DFT (r2SCAN) run on amorphous InGaZnO4, In atom (bonded to 6 O at 2.03 to 2.26 Å), pristine, quenched model 5 (remark: such values missed their lab check, which had only other elements; a learned potential made the glass) finished: quadrupole coupling C_Q of ¹¹⁵In = -206 MHz, field-gradient asymmetry η = 0.56